Calculations on LiGe2SbTe4 (R3m) with r2SCAN+rVV10 yield a theoretical density of 5.93 g/cm3, an energy above the convex hull of competing phases of 34 meV atom⁻¹ and an atomization energy per atom of 3.08 eV/atom. With Boltzmann equation in r2SCAN+rVV10, we obtain for AuCdCuSiTe4 (I-4) (temperature: 300) an average lattice thermal conductivity at 300 K from the Boltzmann transport equation with r2SCAN of 0.68 W m-1 K-1, a minimum over directions of the lattice thermal conductivity κ_l at 300 K from r2SCAN Boltzmann transport of 0.64 W m-1 K-1, a max-to-min anisotropy ratio of the phonon thermal conductivity at 300 K from r²SCAN BTE calculations of 1.09, a mean fractional phonon linewidth at T = 300 K from r²SCAN Boltzmann transport calculations of 5.44 % and a fraction of the phonon thermal conductivity carried by interband tunneling at 300 K (r2SCAN BTE) of 15.75 %. Calculations on YSc4O (Cmcm) with r²SCAN yield a theoretical density of 3.75 g/cm3, an energy above the convex hull of competing phases of 134 meV atom⁻¹, an atomization energy per atom of 4.79 eV/atom and a D(E_F) of 0.89 per eV per atom. Calculations on vanadium dioxide fluoride (Cmm2) with r2SCAN+U yield a calculated smallest direct gap of 1.62 eV. With PBEsol, we obtain for WIrSrKO6 (F-43m) a theoretical density of 8.23 g/cm3 and an energy above the convex hull of competing phases of 74 meV atom⁻¹. Calculations on SrMg2Si2O7 (C2/c) with r²SCAN yield a heat of formation of -3.13 eV/atom. With r²SCAN, we obtain for Bi3O3S (10-11) (P-31m) (remark: perhaps lowered by a distortion) a surface formation energy of 0.17 J m-2. With r2SCAN with the coupling to phonons, we obtain for Cu6GeSi (Fm-3m) a linear specific heat coefficient at the r2SCAN level of 7.02 mJ/(mol K²).